First-principles data

MgBeAl2Si2N6 (P1, #1) / first-order quasi-harmonic phonons in HSE06 (with r2SCAN's k-mesh correction) / volume at 300 K with vibrations by HSE06: 9.86 Å³ per atom / share of the positive part of the expansion at 300 K that modes with a negative Grüneisen parameter cancel, by HSE06: 2 %